Calculated properties

formula	symmetry	case	theory	result
rock salt SnSe	-	uniaxially strained by -1.5% along [111]	HSE06 hybrid DFT	strain energy 0.914 meV per atom; axial stress under uniaxial loading (tensile positive) -0.743 GPa
γ-InSe	R3m, #160	uniaxially strained by -2% along [11̄00]	rVV10	strain energy 1.902 meV per atom; axial stress under uniaxial loading (tensile positive) -0.988 GPa
Na2LaBiTeS3	Pm	+1% uniaxial strain along [001], other dimensions held	GGA-PBEsol	strain energy 0.584 meV per atom; axial stress under uniaxial loading (tensile positive) 0.710 GPa
zinc-blende CdSe	F-43m	+2% biaxial strain in the (110) plane	AM05	strain energy 5.628 meV per atom; average in-plane normal stress (+ tensile, − compressive) 1.565 GPa
CsPbBr3	I4/mcm	-0.8% biaxial strain in the (110) plane	GGA-PBEsol	strain energy 0.806 meV per atom; average in-plane normal stress (+ tensile, − compressive) -0.418 GPa
tetragonal SnZrO₄	I4̄m2, #119	+1.6% (001) biaxial strain	GGA-PBEsol	strain energy 4.981 meV per atom; average in-plane normal stress (+ tensile, − compressive) 3.684 GPa
ScInW2N6	Pm	-1% biaxial strain in the (100) plane	vdW-DF3-opt2	strain energy 1.976 meV per atom; average in-plane normal stress (+ tensile, − compressive) -2.002 GPa
orthorhombic GeSi₃	Pmmn, #59	-1.5% (001) biaxial strain	GGA-PBEsol	strain energy 4.785 meV per atom; average in-plane normal stress (+ tensile, − compressive) -2.522 GPa